DFT results

* Ag6MnGeS8 in F-43m: r²SCAN bulk modulus 61 GPa
* Er2Mn12P7 in P-6: r²SCAN maximum atomic-sphere spin moment excluding 4f moments 3.71 μB
* HfIn in P2/m: r²SCAN Fermi-level DOS including spin-orbit effects 0.73 per eV per atom
* SrAu2Al2 in P4/nmm: r²SCAN energy width ΔE of the hyperbolic window 0.00 eV, average imaginary part of the interband relative permittivity (800–2500 nm) 45